First-principles data

crystal, symmetry, system, theory, remark, result
(010)-oriented LiPoO2Br surface, P2_1/m, 6.1 Å thick, HSE06, -, calculated minimum vertical band gap 4.008 eV
Nb2Au, P4/nmm, -, MACE-MPA-0 (machine-learned potential), -, formation enthalpy -0.12 eV atom⁻¹
CaPb, P4/mmm, "(101) surface, 11.2 Å film", LDA, doubtful: it includes the strain energy of another functional's geometry, surface energy σ 0.68 J/m²
Pd2Al, Pnma, "antimony replacing palladium (site 2 of 2), 1 of 16 replaced", vdW-DF2, -, density of electronic states g(E) within roughly 0.4 eV on either side of the Fermi level 0.271 states/eV per atom
elemental silicon-III, -, "substitutional bismuth, x_Bi = 3.12%", HSE06, -, calculated energy gap between occupied and unoccupied states 0.000 eV
Pb4ZnSnHg2Te8, C2/m, -, r²SCAN, -, formation enthalpy -0.29 eV atom⁻¹
MoNbAs3, C2/m, "phosphorus replacing arsenic (next to 3 Mo and 1 Nb), 1 of 18 replaced", HSE06, -, density of electronic states g(E) within roughly 0.4 eV on either side of the Fermi level 0.335 states/eV per atom
SnPtO4, C2/m, "sheet, 3 layers", OFR2, -, E_vac − E_CBM 4.97 eV
La2Ir3AgGa4, P-4m2, "neutral lanthanum antisite on the gallium site (site 2 of 3), supercell size: 30 atoms, reference: pure elements", HSE06, doubtful: it includes the strain energy of another functional's geometry, defect formation enthalpy ΔHf 0.71 eV
(100)-oriented Cu2InAlTe4 surface, I-42m, 9.1 Å thick, HSE06, -, calculated minimum vertical band gap 1.419 eV
(11-20)-oriented CsReCl6 surface, R-3, 4.7 Å thick, HSE06, -, net magnetic moment μ 0.25 μB per atom
Co2AgAl, P-6m2, -, PET-OMat-S (machine-learned potential), -, lowest zone-centre optic mode frequency (negative when imaginary) 71.14 cm-1
Na2CN2 (sodium carbodiimide), C2/m, "(100) slab, 9.5 Å thick", rev-vdW-DF2, -, calculated band gap 2.05 eV
Ba2ZnO3, C2/c, "iron replacing zinc, 1 of 4 replaced", r²SCAN+rVV10, -, total magnetic moment per cell 4 Bohr magnetons; largest on-site spin moment 3.293 Bohr magnetons
Cs3MnCl5, I4/mcm, "neutral Cl interstitial, 36-atom cell", PBEsol, doubtful, calculated maximum bandgap in the neighbourhood of the Fermi energy 0.781 eV
ordered As2Te1.5S1.5, Cm, -, LDA, doubtful, effective mass of electrons 0.24 m₀